Computed values

gaseous ScCl3(NHMe2), name: trichloro(dimethylamine)scandium; ωB97M-V without VV10//ωB97X-D3(BJ); electric dipole moment: 5.94 D